First-principles data

1. Cu(111) (clean surface), reaction CoCp2 → CoC5H5* + C5H5* (CoCp2 = bis(cyclopentadienyl)cobalt), 0.88 nm² surface unit cell: r2SCAN+rVV10 Co-C distance at the transition state (a bond that the reaction breaks) 2.36 Å, lower bound on the transition state's imaginary frequency 72 cm-1